Simulation summary

* ordered BeZnTe0.5S1.5 (Pm): SG4 theoretical electronic band gap 1.72 eV
* TiWSiGe3 (C2): DFT-PBEsol aggregate compressional wave velocity V_P 5.691 km/s, speed of sound (shear waves, polycrystal) 3.288 km/s, θ_D from elastic constants 442.6 K
* La2SH4 (R-3m): DFT (r2SCAN) average volume per atom 14.7 Å3/atom
* ordered In0.5Ga0.5S0.25Te0.75 (P3m1), +3% biaxial strain in the (0001) plane: HISS theoretical direct gap E_g,dir 0.822 eV